Computed values

InGaZnO4 (amorphous, quench rate = 270 K/ps), Zn atom (neighbours O at 1.91, 1.97, 1.98, 2.16 and 2.47 Å; nearest metal In at 2.99 Å), defect-free, melt-quenched sample 1; LAK ΔSCF on r2SCAN geometries (remark: not checked against measurements; a learned potential made the glass); Zn 2p core-level binding energy shift relative to the Zn average in the defect-free film: 0.32 eV